Crystal  Space group  Method  Remark  Result
Bi2GeTe4(0001)/Ag4SiO4(101) heterojunction  -  r²SCAN+rVV10 with HSE06 band edges  -  VBO (film relative to the substrate) 0.361 eV; CBO (film relative to the substrate) -1.09 eV
interface of Al0.0625Ga0.9375P0.375Sb0.625 with GaSb0.75P0.25, (001) orientation, at the in-plane lattice constant of InP  -  HSE06 + spin-orbit coupling  -  CBO (second layer relative to the first layer) -0.0433 eV; VBO (first layer relative to the second layer) -0.166 eV; calculated band gap Eg of the first layer 1.07 eV; calculated band gap Eg of the second layer 0.858 eV
P63/mmc MnSb(10-10) on Fd-3m Bi2Ir2O7(110)  -  r²SCAN+rVV10  -  closest atomic contact across the interface 1.89 angstrom; V_CPD 0.128 eV
C2/c SrAl4O7(110) on P63/mmc WSe2(0001)  -  r²SCAN+rVV10  -  work of separation W_sep 0.376 J/m^2; closest atomic contact across the interface 2.75 angstrom; potential step due to the interface dipole 0.331 eV
SiC2N4(110) covered by Ni3Sn4(001)  -  r²SCAN+rVV10  this method failed a lab check: work of separation  work of separation W_sep 0.406 J/m^2
CuZn(110) on YAlO3(001) (orthorhombic perovskite structure)  -  r²SCAN+rVV10 with HSE06 band edges  -  electron barrier height 3.32 eV
BaSnO3(100)/InGaAs2(001) [zincblende (100)] heterojunction  -  r²SCAN+rVV10 with HSE06 band edges  -  VBO (film relative to the substrate) -1.85 eV; CBO (film relative to the substrate) 0.178 eV
LaScO3(100) covered by LaFeO3(100)  -  r²SCAN+rVV10  -  work of separation W_sep 2.78 J/m^2; closest atomic contact across the interface 2.01 angstrom; potential step due to the interface dipole 0.236 eV
R-3m KBiS2(10-14) on F-43m ZnTe(110)  -  r²SCAN+rVV10  -  work of separation W_sep 0.371 J/m^2; closest atomic contact across the interface 2.34 angstrom; potential step due to the interface dipole -1.18 eV
P-3m1 La2O3(0001) on Fm-3m ThO2(111)  -  r²SCAN+rVV10  -  work of separation W_sep 2.17 J/m^2; closest atomic contact across the interface 2.38 angstrom; potential step due to the interface dipole -0.812 eV
Sc3ReO  C2/m  r2SCAN  -  modulus of elasticity in shear 75 GPa; Young's modulus of elasticity 188 GPa
ZnSe(110)/SnO2(100) heterojunction  -  r²SCAN+rVV10 with HSE06 band edges  -  VBO (film relative to the substrate) 2.65 eV; CBO (film relative to the substrate) 2.14 eV